Computed values

- CrCl2 [Pnnm], double counting: following, kelvin: 600: PBEsol+DMFT at 600 K magnetic ions' share of the states at the poorer edge of the gap by DMFT, taken as 0 if there is no gap or a wide band sets it 77 %, mean lasting moment of the Cr atoms by DMFT 3.9 μB
- spinel LiTi2O4 [Fd-3m]: PBEsol+DMFT at 600 K magnetic ions' share of the states at the poorer edge of the gap by DMFT, taken as 0 if there is no gap or a wide band sets it 0.0 %
- rhombohedral CoPb₂TeO₆ [#148]: PBEsol+DMFT at 600 K magnetic ions' share of the states at the poorer edge of the gap by DMFT, taken as 0 if there is no gap or a wide band sets it 23 %, mean lasting moment of the Co atoms by DMFT 2.8 μB
- hexagonal sodium nickel arsenide (Na₂Ni₁₂As₇) [#174], double counting: fixed, kelvin: 600: PBEsol+DMFT at 600 K with a fixed double counting magnetic ions' share of the states at the poorer edge of the gap by DMFT, taken as 0 if there is no gap or a wide band sets it 0.0 %
- tetragonal titanium cobalt boride (Ti₃Co₅B₂) [#127]: PBEsol+DMFT at 600 K with a fixed double counting magnetic ions' share of the states at the poorer edge of the gap by DMFT, taken as 0 if there is no gap or a wide band sets it 0.0 %
- cubic LaTiO3 [Pm-3m], double counting: following, kelvin: 600: PBEsol+DMFT at 600 K magnetic ions' share of the states at the poorer edge of the gap by DMFT, taken as 0 if there is no gap or a wide band sets it 0.0 %
- hexagonal nickel niobium sulfide (NiNb₄S₈) [#194]: PBEsol+DMFT at 600 K with a fixed double counting magnetic ions' share of the states at the poorer edge of the gap by DMFT, taken as 0 if there is no gap or a wide band sets it 0.0 %
- Mg2MnO3 [I4/mmm], double counting: following, kelvin: 600: PBEsol+DMFT at 600 K magnetic ions' share of the states at the poorer edge of the gap by DMFT, taken as 0 if there is no gap or a wide band sets it 0.0 %